Simulation summary

DFT-r2SCAN run on cubic Zr3SnO8 (P-43m), (111) facet (remark: with the H2O split) finished: adsorption energy (E_ads) of H2O = -1.94 eV